Compound; Case; Method; d_min(W–W) [Å]; Largest bonded W–W distance [Å]; r(W_surf–C_ads) [Å]
pristine tungsten (110) substrate; "surface W atom (bonded to 10 W, and to C of the adsorbate; level with the adsorbate-free surface's top heavy atom) beside intact adsorbed aniline, areal coverage of 0.88 per square nanometer"; r2SCAN+rVV10; 2.68; 3.18; 2.44